* CsOsF6 (cesium osmium fluoride) (R-3m, #166), 189Os Mössbauer spectrum: r²SCAN isomer shift against a source of ¹⁸⁹Ir (Os) 0.20 mm/s
* KTl2OsBr8 (P2/m), 189Os Mössbauer spectrum: r2SCAN+rVV10 isomer shift against a source of ¹⁸⁹Ir (Os) 0.80 mm/s
* PbOsBr6 (C2/c), 189Os Mössbauer spectrum: r2SCAN+rVV10 isomer shift against a source of ¹⁸⁹Ir (Os) 1.03 mm/s
* Na3OsN2 (sodium osmium nitride) (P21/c, #14), 189Os Mössbauer spectrum: r²SCAN isomer shift against a source of ¹⁸⁹Ir (Os) -2.43 mm/s
* Eu2OsH6 (europium osmium hydride) (Fm-3m, #225), 189Os Mössbauer spectrum: r²SCAN isomer shift against a source of ¹⁸⁹Ir (Os) 0.21 mm/s, quadrupole coupling (Os) 0.00 mm/s
* SrLa6OsI12 (strontium lanthanum osmium iodide) (R-3, #148), 189Os Mössbauer spectrum: r2SCAN+rVV10 isomer shift against a source of ¹⁸⁹Ir (Os) -3.08 mm/s
* SrY6OsBr12 (strontium yttrium osmium bromide) (R-3, #148), 189Os Mössbauer spectrum: r2SCAN+rVV10 isomer shift against a source of ¹⁸⁹Ir (Os) -3.03 mm/s
* Tl2Pb2OsO6 (thallium lead osmium oxide) (C2/m, #12), 189Os Mössbauer spectrum: r²SCAN isomer shift against a source of ¹⁸⁹Ir (Os) -0.65 mm/s